r²SCAN run on MgTi₂Nb (P4/mmm) finished: density of states N(E) averaged over approximately EF ± 0.2 eV = 1.233 states/eV per atom, average band velocity magnitude at EF = 2.663 10⁵ m/s
r²SCAN run on V₆Mo₅Ir (Immm), neutral point defect Ir_{Mo} (site 2 of 3), pure-element reservoirs, 24-atom supercell finished: formation energy E_f = -1.24 eV
r²SCAN run on ZrZn₂Al₅ (P1̄) finished: density of states N(E) averaged over approximately EF ± 0.4 eV = 0.286 states/eV per atom
HSE run on BaAg2HfSe4 (I222), (001) surface, 12.8 Å film finished: calculated Eg^dir = 2.133 eV
GGA-PBEsol run on ScZr₃Pd₁₂ (P4/mmm), neutral point defect Zr_{Pd} (site 1 of 5), simulation box of 32 atoms finished: density of states N(E) averaged over approximately EF ± 0.4 eV = 0.325 states/eV per atom
DFT-LDA run on AgHg2BSe4 (I-4), Sb substituting for Hg (site 1 of 2), 1 in 8 (remark: doubtful: it includes the strain energy of another functional's geometry) finished: substitutional energy = 1.63 eV
r²SCAN run on VAu3 (P4/nmm), (110) surface, 11.0 Å film finished: density of states N(E) averaged over approximately EF ± 0.2 eV = 0.603 states/eV per atom
GGA-PBEsol run on Zr₈Ga₄BC₃ (R3̄m) finished: incompressibility = 126 GPa